r2SCAN + Landauer transport predicts that interstitial O at the Σ27 35.4° asymmetric GB (1 $\bar{4}$ 1)/($\bar{1}$1 $\bar{4}$ 5) in fcc Ir (site at rank 3 of 123 in descending stability according to a machine-learned interatomic potential, solute atoms per area 1.06 nm⁻²) (remark: this method missed its lab check on pure metals' clean boundaries; the solute changed the boundary's structure) has a solute-induced increase in specific grain boundary resistance of 0.001 fΩ m², an ASR (area-specific resistance) of 0.623 fΩ m², a ⟨R⟩ for electrons impinging from the (1 $\bar{4}$ 1) grain of 56.3 %, a ⟨R⟩ for electrons impinging from the ($\bar{1}$1 $\bar{4}$ 5) grain of 55.5 % and a G/A (Landauer) of 0.8974 ×10¹⁵ S/m².
LAK + Landauer transport predicts that S at the coherent Σ3 (112)[1$\bar{1}$0] twin STGB of W (bcc) (occupying W lattice sites, 1.36 solutes per nm²) (remark: the same calculation in r2SCAN missed its lab check on pure metals' clean boundaries; the functionals differ widely on the added resistance; may not be converged) has a solute-induced increase in specific grain boundary resistance of 0.22 fΩ m², an ASR (area-specific resistance) of 1.32 fΩ m², an average reflection probability R of 49.2 % and a G/A (Landauer) of 0.3717 ×10¹⁵ S/m².